Crystal & Symmetry & System & Functional & Remark & ΔE_sub [eV] \\
\hline
scandium gallium aluminum nitride (ScGaAlN3) & P6_3mc, No. 186 & substitutional phosphorus impurity at the nitrogen site (next to 3 Al and 1 Sc), 1 of 18 replaced & DFT-r2SCAN & - & 1.70 \\
L10 NiFe & - & substitutional niobium impurity at the iron site, 1 of 16 replaced & PET-OMat-S (machine-learned potential) & - & 0.00 \\
ordered PbS0.5Se0.5 & Pm, No. 6 & substitutional bromine impurity at the sulfur site (site 2 of 3), 1 of 6 replaced & PET-OMat-S (machine-learned potential) & - & -0.29 \\
cadmium oxide (CdO) & P3m1, No. 156 & substitutional aluminum impurity at the cadmium site (site 2 of 6), 1 of 24 replaced & DFT-PBEsol & - & -4.70 \\
Ni6AuIn4Bi & P-6m2 & Cd substituting for In (site 2 of 3), 1 in 12 & PET-OMat-S (machine-learned potential) & - & 0.49 \\
HfTeSe4 & - & substitutional sulfur impurity at the selenium site (next to 2 Hf and 1 Te) in a sheet, 1 of 24 replaced & AM05 & doubtful: it includes the strain energy of another functional's geometry & -0.21 \\
CsB2TaO6 & Pmn2_1, No. 31 & substitutional niobium impurity at the tantalum site, 1 of 4 replaced & DFT-r2SCAN & - & 0.80 \\
Y-Cu-Zn compound YCu2Zn3 & P6/mmm, No. 191 & substitutional scandium impurity at the yttrium site, 1 of 6 replaced & DFT-PBEsol & - & 0.43 \\
ordered BiSbS0.5Te2.5 & P-1, No. 2 & substitutional phosphorus impurity at the antimony site, 1 of 6 replaced & r2SCAN+D3(BJ) & - & 0.91 \\
Cd3Zn3Se5Te & Cm, No. 8 & substitutional aluminum impurity at the cadmium site (site 2 of 3), 1 of 9 replaced & BEEF-vdW & doubtful: it includes the strain energy of another functional's geometry & 0.32 \\
ordered PbS0.5Se0.25Te0.25 & R-3m, No. 166 & substitutional bismuth impurity at the lead site (next to 3 S and 3 Se), 1 of 16 replaced & MACE-MPA-0 (machine-learned potential) & - & 0.59 \\
ordered CoGe0.625Si0.375 & R3, No. 146 & substitutional palladium impurity at the cobalt site (site 4 of 4), 1 of 16 replaced & DFT-HSE06 & - & -0.38 \\
NaCl-type YP & - & substitutional sulfur impurity at the phosphorus site, 1 of 16 replaced & MS-PBEl & - & -1.44 \\
Zr-Nb-V compound ZrNbV4 & F-43m, No. 216 & substitutional titanium impurity at the zirconium site, 1 of 4 replaced & DFT-r2SCAN & - & -0.10 \\
nickel gold indium antimonide (Ni2AuInSb) & P3m1, No. 156 & substitutional tin impurity at the antimony site, 1 of 6 replaced & DFT-PBEsol & - & -0.19 \\
potassium hafnium tantalum oxide (K3HfTa2O9) & P-3m1, No. 164 & substitutional antimony impurity at the tantalum site, 1 of 6 replaced & PET-OMAD-S (machine-learned potential) & - & 5.60 \\
barium tantalum oxide (Ba2Ta5O9) & P4/mmm, No. 123 & substitutional nitrogen impurity at the oxygen site (site 1 of 4), 1 of 18 replaced & MACE-MPA-0 (machine-learned potential) & - & 2.04 \\
aluminum hafnium zirconium carbide (Al4Hf2ZrC6) & R3m, No. 160 & substitutional silicon impurity at the carbon site (site 2 of 6), 1 of 24 replaced & DFT-r2SCAN & doubtful & 3.68 \\
Y5NiSe4 & I4/m & Br substituting for Se, 1 in 12 & DFT-r2SCAN & - & 1.17 \\
In5Al2As4Sb3 & Cm, No. 8 & substitutional gallium impurity at the aluminum site (next to 3 As and 1 Sb), 1 of 6 replaced & SOGGA11 & doubtful: it includes the strain energy of another functional's geometry & 0.63 \\
D022 VPd3 & I4/mmm, No. 139 & substitutional titanium impurity at the vanadium site, 1 of 8 replaced & DFT-PBEsol & doubtful & -1.51 \\
Cd5ZnS4Te2 & P3m1, No. 156 & substitutional phosphorus impurity at the tellurium site (site 2 of 2), 1 of 8 replaced & DFT-PBEsol & - & 0.79 \\
SbSI & C2/m & Te substituting for I, 1 in 12 & OFR2 & doubtful: it includes the strain energy of another functional's geometry & 1.60 \\
A15 V3Co & - & substitutional lead impurity at the vanadium site, 1 of 24 replaced & SevenNet-0 (machine-learned potential) & - & 2.85 \\
indium cadmium bromide (InCdBr3) & Pnma, No. 62 & substitutional sulfur impurity at the bromine site (2-fold site), 1 of 24 replaced & DFT (LDA) & doubtful: it includes the strain energy of another functional's geometry & 1.63 \\
Ba-Sc-Au compound BaScAu & P4/nmm, No. 129 & substitutional lutetium impurity at the scandium site, 1 of 8 replaced & PET-OMat-S (machine-learned potential) & - & -0.15 \\
ytterbium manganese sulfide (Yb2MnS4) & I4_1/amd, No. 141 & substitutional oxygen impurity at the sulfur site, 1 of 16 replaced & DFT-PBEsol & doubtful & -1.85 \\
PbSnSTe & P1, No. 1 & substitutional bismuth impurity at the tellurium site (next to 2 Pb and 4 Sn), 1 of 8 replaced & DFT (LDA) & doubtful: it includes the strain energy of another functional's geometry & 1.20 \\
ordered Cd0.25Hg0.5Zn0.25S & R3m, No. 160 & substitutional aluminum impurity at the zinc site, 1 of 4 replaced & DFT-PBEsol & - & -0.06 \\
strontium calcium manganese selenide (SrCaMnSe3) & Cmcm, No. 63 & substitutional silver impurity at the manganese site, 1 of 6 replaced & DFT-PBEsol & not the ground state & 0.26 \\
Y-Pd-Ag compound Y4Pd2Ag & R-3m, No. 166 & substitutional cobalt impurity at the palladium site, 1 of 8 replaced & DFT-PBEsol & - & 1.33 \\
Pt-Cu compound Pt7Cu2 & P-31m, No. 162 & substitutional iron impurity at the copper site, 1 of 6 replaced & r2SCAN+rVV10 & doubtful: it includes the strain energy of another functional's geometry & -0.68 \\